DFT results

| compound | space group | system | functional | remark | result |
|---|---|---|---|---|---|
| tetragonal Ga2Te5 | I4/m | electrons in the conduction band | PBEsol on HSE06 bands with spin–orbit coupling | The mobility isn't shown to be converged with the carriers' mesh of wavevectors | effective density of states at 300 K 1.2 ×10¹⁹ per cm³; modelled Seebeck coefficient at 1e18 per cm3 at 300 K -380 μV/K; modelled highest power factor at 300 K 17 μW/(cm K²); electronic permittivity 12.9; static permittivity 21.3; highest phonon energy 29 meV |
| α-B | - | holes | PBEsol on HSE06 bands | Along at least one direction, the mobility isn't converged; The power factor isn't converged with the carriers' mesh of wavevectors | effective density of states at 300 K 0.70 ×10¹⁹ per cm³; modelled Seebeck coefficient at 1e18 per cm3 at 300 K 330 μV/K; modelled highest power factor at 300 K 200 μW/(cm K²); electronic permittivity 8.50; static permittivity 8.7 |
| wurtzite GaP | - | electrons in the conduction band | PBEsol on HSE06 bands | The mobility isn't shown to be converged with the carriers' mesh of wavevectors; Its two meshes differ by a factor of 1.5 or more, so the mobility and what follows from it may be far off | effective density of states at 300 K 2.1 ×10¹⁹ per cm³; modelled Seebeck coefficient at 1e18 per cm3 at 300 K -500 μV/K; modelled highest power factor at 300 K 72 μW/(cm K²); electronic permittivity 9.40; static permittivity 11.4; highest phonon energy 48 meV |